Simulation summary

Formula, Method, Remark, κ at room temperature in the Allen-Feldman model [W m-1 K-1], Thermal diffusivity at room temperature [mm²/s]
Ge₄₅Ga₁₆Se₃₉ glass, r²SCAN+rVV10, a learned potential made the glass; this method failed its lab check; its conductivities tend to be low, 0.260, 0.166
Al₀.₅₂Hf₀.₃₂Si₀.₁₆O₁.₄₉₁N₀.₁₆₆ glass, r²SCAN+rVV10, a learned potential made the glass; this method failed its lab check; its conductivities tend to be low, 0.895, 0.375
As₂₁Ge₁₅Te₄₉Se₁₅ glass, r²SCAN+rVV10, a learned potential made the glass; this method failed its lab check; its conductivities tend to be low, 0.127, 0.104
63.9ZrO₂–18.3La₂O₃–17.8HfO₂ glass (mol%), r²SCAN+rVV10, a learned potential made the glass; this method failed its lab check; its conductivities tend to be low, 0.852, 0.361
28.8Al₂O₃–48.5HfO₂–12.1Sc₂O₃–10.6Ta₂O₅ glass (mol%), r²SCAN+rVV10, a learned potential made the glass; this method failed its lab check; its conductivities tend to be low, 0.905, 0.363
As₄₄Si₂₀Se₃₆ glass, r²SCAN+rVV10, a learned potential made the glass; this method failed its lab check; its conductivities tend to be low, 0.144, 0.109
Al₀.₇Hf₀.₁₈Si₀.₁₂O₀.₆₆N₀.₆₆ glass, r²SCAN+rVV10, a learned potential made the glass; this method failed its lab check; its conductivities tend to be low, 1.11, 0.464
amorphous Zn57Mg20Ga14Al9 oxide, r²SCAN+rVV10, a learned potential made the glass; this method failed its lab check; its conductivities tend to be low, 0.835, 0.314